Within PET-OMat-S (machine-learned potential), monoclinic As1 Ba1 Ge1 Ni2 [No. 8] is found to have an energy relative to the C2/m order with 44% unlike pairs of -3.168 meV/atom.

Within DFT-LDA, monoclinic In1 N3 Sc2 [No. 12] (C2/m order with 50% unlike pairs) is found to have an energy relative to the C2/m order with 44% unlike pairs of 8.080 meV/atom.